Simulation summary

formula & system & theory & remark & segregation energy from its most stable form, off the lattice sites beside an empty Si site, in bulk NiSi2 (negative if bound) [eV] \\
\hline
Ta substituting for Si at the Σ5 (310)[001] symmetric tilt grain boundary in fluorite NiSi2 & substituting on the most compressed Si site, one solute atom per 0.92 nm² & DFT-r2SCAN & not checked against measurements & 0.60 \\